Simulation summary

When Co3 Fe4 (R3̄m, No. 166) is calculated with r2SCAN meta-GGA, the magnetization is 2.44 T and the spin polarization ratio at the Fermi level is -34 %.
We ran r2SCAN+rVV10 on C14H4N4O2S2 (P21/c) and found that its closest C–H contact distance is 1.08 angstrom, its closest C–O contact distance is 1.22 angstrom, its closest C–N contact distance is 1.34 angstrom, its C–C nearest-neighbor distance is 1.37 angstrom and its closest N–S contact distance is 1.61 angstrom.
We ran r2SCAN meta-GGA on H12 Ir2 Ra3 (P3̄m1, No. 164) and found that its me* is 1.00 m_0.
When Ag1 Au3 Cu2 (P4/mmm, No. 123) is calculated with r2SCAN meta-GGA, the real part of the relative permittivity at 633 nm is -10 and the imaginary part of the relative permittivity at 633 nm is 5.4.
We ran r2SCAN meta-GGA on Al2 Ba1 Ga2 Sr1 (P4mm, No. 99) and found that its Ba 5d partial density of states at the Fermi level per eV per Ba atom is 0.18, its Sr 4d partial density of states at the Fermi level per eV per Sr atom is 0.15, its Ga 4s partial density of states at the Fermi level per eV per Ga atom is 0.009, its Ga 4p partial density of states at the Fermi level per eV per Ga atom is 0.14 and its Al 3p partial density of states at the Fermi level per eV per Al atom is 0.10.
When NiSnGe (F-43m) is calculated with r2SCAN meta-GGA, the R at λ = 450 nm is 57 %, the R at λ = 550 nm is 65 %, the R at λ = 633 nm is 66 % and the R at λ = 650 nm is 64 %.
We ran r2SCAN + SOC on C₇H₇BO₃ (Cc, No. 9) and found that its valence-band spin splitting is 1 meV and its conduction-electron spin splitting is 0.00 meV.
We ran r2SCAN meta-GGA on Bi4 Ca1 Pd6 (P6̄m2, No. 187) and found that its mean atomic volume is 21.3 Å^3/atom.
When HoTaO4 (C2/c) is calculated with r2SCAN meta-GGA, the mean atomic volume is 12.1 Å^3/atom.
We ran r2SCAN+U on RbVF₄·2H₂O (C2/c, No. 15) and found that its magnetization M is 0.17 μB/atom.
When C1 Sc3 Zn1 (Imma, No. 74) is calculated with r2SCAN meta-GGA, the mean atomic volume is 17.9 Å^3/atom.
We ran r2SCAN meta-GGA on O9 Rh1 Se3 (Cc, No. 9) and found that its Bader volume averaged over Rh sites is 10.9 Å^3, its Bader volume averaged over Se sites is 13.0 Å^3 and its Bader volume averaged over O sites is 14.5 Å^3.
We ran r2SCAN+rVV10 on C₂₀H₃₂Cl₂MnN₄O₁₂ (P1̄, No. 2) and found that its mean atomic volume is 9.2 Å^3/atom.
We ran r2SCAN meta-GGA on LaMg8Ag4 (I4/mmm) and found that its shear modulus of elasticity is 22.4 GPa, its tensile modulus is 59.3 GPa, its Poisson's ratio ν is 0.32, its density is 4.61 g/cm³, its B is 55.7 GPa and its A^U is 1.2.
We ran r2SCAN meta-GGA on Mo1 Ru5 (Cm, No. 8) and found that its shear modulus of elasticity is 185 GPa, its tensile modulus is 466 GPa, its Poisson's ratio ν is 0.26, its density is 12 g/cm³, its B is 325 GPa and its A^U is 0.03.
We ran r2SCAN shifted to the HSE06 gap on As2 O8 Rb2 Th1 (P2₁/c, No. 14) and found that its E_onset (direct absorption, α = 1/μm) is 6.38 eV, its theoretical optical absorption onset relative to Eg is 0.22 eV, its E_onset (direct absorption, α = 10/μm) is 6.94 eV, its direct contribution to the absorption coefficient at 589 nm is 0.00 per μm and its ideal solar cell efficiency for a 0.5 μm thick absorber with direct absorption only is 0.0 %.